Q: What does PBEsol give for La3SiN (space group Pnma)?
A: The G-modulus is 23 GPa and the Young's modulus of elasticity is 62 GPa.

Task: estimate the r2SCAN+rVV10 result for thiogallate-type cadmium aluminum selenide.
Answer: G-modulus 21 GPa and Young's modulus of elasticity 55 GPa

Task: estimate the r2SCAN result for the cadmium beryllium sulfide CdBe3S4 (space group R3m).
Answer: G-modulus 44 GPa and Young's modulus of elasticity 113 GPa

Task: estimate the r2SCAN+U result for La4Cu3MoO12 (space group P21/m).
Answer: G-modulus 45 GPa and Young's modulus of elasticity 120 GPa

Q: What does r2SCAN give for the Y-Ni-In compound YNi4In6 (space group P-6m2)?
A: The G-modulus is 33 GPa and the Young's modulus of elasticity is 89 GPa.

Q: What does r2SCAN give for La3SbN2 (space group P2_1/m)?
A: The G-modulus is 19 GPa and the Young's modulus of elasticity is 49 GPa.

Q: What does r2SCAN+U give for the cobalt manganese vanadium oxide CoMnV4O12 (space group C2/m)?
A: The G-modulus is 41 GPa and the Young's modulus of elasticity is 103 GPa.

Task: estimate the r2SCAN result for the iron nickel germanide FeNi6Ge (space group Fm-3m).
Answer: G-modulus 97 GPa and Young's modulus of elasticity 252 GPa

Q: What does r2SCAN+rVV10 give for the mercury cadmium selenide Hg2CdSe3 (space group Cc)?
A: The G-modulus is 13 GPa and the Young's modulus of elasticity is 36 GPa.

Task: estimate the r2SCAN+rVV10 result for TaMo2 (space group Fd-3m).
Answer: G-modulus 62 GPa and Young's modulus of elasticity 172 GPa

Q: What does r2SCAN give for Li4Ta3TeO12 (space group P1)?
A: The G-modulus is 91 GPa and the Young's modulus of elasticity is 221 GPa.

Task: estimate the r2SCAN+rVV10 result for the magnesium gallium germanide Mg6GaGe2 (space group P-62m).
Answer: G-modulus 30 GPa and Young's modulus of elasticity 76 GPa